Within r²SCAN on HSE06 geometries, a Co substitutional on Al in alpha-alumina [R-3c] (charge -2, spin 1, about C3 symmetry, nucleus: O with 4 Al at 1.81 to 2.08 Å, 4.23 Å from the atom with the most spin, mean of 3 alike) (remark: in a test radical the isotropic part was over 25% off the all-electron value) is found to have an isotropic ¹⁷O hyperfine constant A_iso of -1.11 MHz and an anisotropic ¹⁷O hyperfine coupling constant b (A∥ = a + 2b) of -0.19 MHz.
A Tc substitutional on Hf in monoclinic hafnium oxide (charge -2, spin 1/2, about C1 symmetry, nucleus: O with 2 Hf at 2.00 to 2.03 Å and 1 Tc at 2.07 Å, 2.07 Å from the atom with the most spin) was studied in PBEsol on HSE06 geometries, where its isotropic ¹⁷O hyperfine constant A_iso equals 0.58 MHz, its anisotropic ¹⁷O hyperfine coupling constant b (A∥ = a + 2b) equals -4.96 MHz, its quadrupolar coupling constant χ of oxygen-17 equals -2.26 MHz and its net spin within the atom's Voronoi cell equals 0.037 electrons.
Within r²SCAN on HSE06 geometries, an Ir substitutional on Zr in monoclinic zirconia (charge +2, spin 3/2, about C1 symmetry, nucleus: O with 1 Ir at 1.93 Å and 2 Zr at 2.14 Å, 1.93 Å from the atom with the most spin) (remark: in a test radical the isotropic part was over 25% off the all-electron value) is found to have an isotropic ¹⁷O hyperfine constant A_iso of -6.44 MHz and an anisotropic ¹⁷O hyperfine coupling constant b (A∥ = a + 2b) of -5.27 MHz.
Within r²SCAN on HSE06 geometries, a pair made of a La substitutional on Zr and an Y substitutional on Hf in ordered Hf0.5Zr0.5O2 [Pc] (polar orthorhombic phase, Hf and Zr in alternate (001) planes, charge -1, spin 1/2, about C1 symmetry, nucleus: O with 1 Zr at 2.10 Å, 2 Hf at 2.12 to 2.28 Å and 1 La at 2.45 Å, 4.7 Å from the atom with the most spin) (remark: this charge is never the stable one; in a test radical the isotropic part was over 25% off the all-electron value) is found to have an isotropic ¹⁷O hyperfine constant A_iso of -4.22 MHz and an anisotropic ¹⁷O hyperfine coupling constant b (A∥ = a + 2b) of -3.87 MHz.
Within r²SCAN on HSE06 geometries, a pair made of a F substitutional on O and a Mg vacancy in rock-salt magnesium oxide (charge 0, spin 1/2, about C4v symmetry, nucleus: O with 6 Mg at 2.08 to 2.14 Å, 2.94 Å from the atom with the most spin, mean of 4 alike) (remark: HSE06, which gave the structure, may spread the hole too far; in a test radical the isotropic part was over 25% off the all-electron value) is found to have an isotropic ¹⁷O hyperfine constant A_iso of -3.82 MHz and an anisotropic ¹⁷O hyperfine coupling constant b (A∥ = a + 2b) of -5.93 MHz.
A pair made of an Al substitutional on Si and the K interstitial in quartz (silica) [P3221] (charge +1, spin 1/2, about C1 symmetry, nucleus: O with 1 Si at 1.63 Å, 1 Al at 1.75 Å and 1 K at 2.87 Å, 2.37 Å from the atom with the most spin) was studied in PBEsol on HSE06 geometries (remark: HSE06, which gave the structure, may spread the hole too far), where its isotropic ¹⁷O hyperfine constant A_iso equals -17.2 MHz, its anisotropic ¹⁷O hyperfine coupling constant b (A∥ = a + 2b) equals -49.5 MHz, its quadrupolar coupling constant χ of oxygen-17 equals 4.97 MHz and its net spin within the atom's Voronoi cell equals 0.316 electrons.
Within DD-PBE0 on HSE06 geometries, a pair made of an Al substitutional on Si and a P substitutional on Si in hafnon (hafnium silicate) (charge -1, spin 1/2, about C1 symmetry, nucleus: O with 1 P at 1.68 Å and 2 Hf at 2.12 to 2.20 Å, 1.68 Å from the atom with the most spin) (remark: this charge is never the stable one) is found to have an isotropic ¹⁷O hyperfine constant A_iso of -145 MHz, an anisotropic ¹⁷O hyperfine coupling constant b (A∥ = a + 2b) of -27.7 MHz, a quadrupolar coupling constant χ of oxygen-17 of -4.30 MHz and a net spin within the atom's Voronoi cell of 0.172 electrons.
A pair made of a S substitutional on O and an O vacancy in B4 zinc oxide (charge +1, spin 1/2, about Cs symmetry, nucleus: O with 4 Zn at 1.93 to 2.00 Å, 3.71 Å from the atom with the most spin, mean of 2 alike) was studied in DD-PBE0 on HSE06 geometries (remark: this charge is never the stable one), where its isotropic ¹⁷O hyperfine constant A_iso equals -12.8 MHz, its anisotropic ¹⁷O hyperfine coupling constant b (A∥ = a + 2b) equals -3.49 MHz, its quadrupolar coupling constant χ of oxygen-17 equals -0.87 MHz and its net spin within the atom's Voronoi cell equals 0.022 electrons.
A pair made of an Al substitutional on Y and an O vacancy in cubic yttrium oxide (charge -1, spin 1/2, on the Y site with 6 O at a mean 2.28 Å, about C1 symmetry, nucleus: O with 4 Y at 2.24 to 2.34 Å, 6.18 Å from the atom with the most spin) was studied in PBEsol on HSE06 geometries, where its isotropic ¹⁷O hyperfine constant A_iso equals -8.66 MHz, its anisotropic ¹⁷O hyperfine coupling constant b (A∥ = a + 2b) equals -1.17 MHz, its quadrupolar coupling constant χ of oxygen-17 equals -0.62 MHz and its net spin within the atom's Voronoi cell equals 0.010 electrons.
Within DD-PBE0 on HSE06 geometries, Rh on Ga's site in InGaZnO4 [P2/m] (Ga and Zn ordered in rows, charge 0, spin 1, about Cs symmetry, nucleus: O with 2 Zn at 1.96 to 1.97 Å, 1 Rh at 2.02 Å and 1 Ga at 2.08 Å, 2.02 Å from the atom with the most spin) is found to have an isotropic ¹⁷O hyperfine constant A_iso of -29.6 MHz, an anisotropic ¹⁷O hyperfine coupling constant b (A∥ = a + 2b) of 7.79 MHz, a quadrupolar coupling constant χ of oxygen-17 of -2.90 MHz and a net spin within the atom's Voronoi cell of 0.187 electrons.
Within r²SCAN on HSE06 geometries, a Cr substitutional on Si in sinoite (disilicon dinitride oxide) (charge -2, spin 2, about C1 symmetry, nucleus: O with 1 Si at 1.58 Å and 1 Cr at 1.90 Å, 1.9 Å from the atom with the most spin) (remark: in a test radical the isotropic part was over 25% off the all-electron value) is found to have an isotropic ¹⁷O hyperfine constant A_iso of -0.29 MHz and an anisotropic ¹⁷O hyperfine coupling constant b (A∥ = a + 2b) of 1.63 MHz.
A pair made of an Y substitutional on Zr and an O vacancy in zirconium silicate (ZrSiO4) [I41/amd] (charge 0, spin 1/2, about Cs symmetry, nucleus: O with 1 Si at 1.61 Å and 2 Zr at 2.15 to 2.30 Å, 1.61 Å from the atom with the most spin, mean of 2 alike) was studied in PBEsol on HSE06 geometries (remark: this charge is never the stable one), where its isotropic ¹⁷O hyperfine constant A_iso equals -27.4 MHz, its anisotropic ¹⁷O hyperfine coupling constant b (A∥ = a + 2b) equals -9.25 MHz, its quadrupolar coupling constant χ of oxygen-17 equals -2.80 MHz and its net spin within the atom's Voronoi cell equals 0.057 electrons.